Simulation summary

Formula & Symmetry & System & Method & Result \\
\hline
Ta3Ir2PdGaAlIn & Pm & -1.5% uniaxial strain along [001] & PBEsol & average DOS within approximately ±0.2 eV of the Fermi level 0.462 states/eV per atom; E$_{strain}$ 2.794 meV per atom; axial stress under uniaxial loading (tensile positive) -3.618 GPa \\
triclinic C$_{18}$H$_4$F$_4$N$_4$S$_4$ & P-1 & at 3 GPa & r2SCAN+rVV10 & average electron effective mass 1.41 mₑ \\